1. CdSiAsP (I2_12_12_1, No. 24): DFT-r2SCAN r2SCAN electronic dielectric constant 10.42
2. defect chalcopyrite mercury gallium selenide (I-4, No. 82): DFT-r2SCAN r2SCAN electronic dielectric constant 7.53
3. ZnAlON (Pmn2_1, No. 31): DFT-r2SCAN r2SCAN electronic dielectric constant 4.10
4. monoclinic GaAlO3 (C2/m, No. 12): DFT-r2SCAN r2SCAN electronic dielectric constant 3.34
5. AuSiP (R3m, No. 160): DFT-r2SCAN r2SCAN electronic dielectric constant 12.47
6. defect chalcopyrite zinc aluminum telluride: DFT-r2SCAN r2SCAN electronic dielectric constant 7.37
7. Sr3In2P4 (Pnnm, No. 58): DFT-r2SCAN r2SCAN electronic dielectric constant 8.38
8. YSbO4 (P2_1/c, No. 14): DFT-r2SCAN r2SCAN electronic dielectric constant 4.03
9. LiHfON (P4/mmm): DFT-r2SCAN r2SCAN electronic dielectric constant 14.22
10. As2Se5 (Fdd2): DFT-r2SCAN r2SCAN electronic dielectric constant 5.55
11. sulvanite-type copper vanadium selenide: DFT-r2SCAN r2SCAN electronic dielectric constant 8.00
12. Nb2PS10 (P21212): DFT-r2SCAN r2SCAN electronic dielectric constant 5.05